DFT results

compound  symmetry  method  result
trigonal NiAuSn₂ intermetallic  #164  DFT (r2SCAN)  resistivity at 300 K 11 μΩ cm
monoclinic Y₂(CO₃)₃  #8  HSE06, of the electrons alone, at long wavelengths  birefringence 0.133; refractive index 1.682
tetragonal Ca₃HgGe (calcium mercury germanide)  #129  DFT (r2SCAN)  formation energy -0.6 eV per atom
orthorhombic LaTh₂ intermetallic  #71  DFT-PBEsol  logarithmic mean energy of the phonons that couple 8.4 meV; London penetration depth without defects 41 nm; coherence length without defects 88 nm; spread of the superconducting gap over the Fermi surface 23 %; product of λ and the phonons' mean square energy 74 meV²